Computed values

monoclinic HfO2, Sc_Hf-W_Hf, charge state 0, total spin 1/2, approximate point group C1; r2SCAN on HSE06 geometries; net spin on all the Hf atoms: 0.04 electrons; net spin on all the O atoms: 0.21 electrons; net spin on all the Sc atoms: 0.00 electrons; net spin on all the W atoms: 0.74 electrons